Simulation summary

Ag2Te (P21/c) by GGA-PBE => density 7.29 g/cm³, energy above competing phases 14 meV/atom, cohesive energy 2.53 eV/atom, states at Fermi level 0.02 per eV per atom [experiment: density 8.4 g/cm³ (hessite, calculated from X-ray cell), cohesive energy 2.82 eV per atom (heats of formation)]
Be₁₄Cu₃Zr₂ (R3̄m) by r2SCAN meta-GGA => density 4.31 g/cm³, energy above competing phases 18 meV/atom, cohesive energy 4.24 eV/atom, states at Fermi level 0.29 per eV per atom
AgTl₃ICl₃ (R3m) by r2SCAN+rVV10 => density 6.82 g/cm³, cohesive energy 2.88 eV/atom
FeLuI (P3̄m1) by r2SCAN+rVV10 => density 7.90 g/cm³, energy above competing phases 72 meV/atom, cohesive energy 4.31 eV/atom, states at Fermi level 0.31 per eV per atom
V₂BaOF₆ (Cc) by r2SCAN meta-GGA => density 4.68 g/cm³, energy above competing phases 21 meV/atom, cohesive energy 5.42 eV/atom
AgMg₂La (Fm3̄m) by r2SCAN meta-GGA => density 5.16 g/cm³, cohesive energy 2.65 eV/atom, states at Fermi level 0.37 per eV per atom
InNi₄Lu (F4̄3m) by r2SCAN meta-GGA => density 10.51 g/cm³, energy above competing phases -35 meV/atom, cohesive energy 4.61 eV/atom, states at Fermi level 0.77 per eV per atom
Zr₃KSb₅ (P6/mmm) by r2SCAN meta-GGA => density 5.31 g/cm³, energy above competing phases 239 meV/atom, cohesive energy 3.87 eV/atom, states at Fermi level 0.53 per eV per atom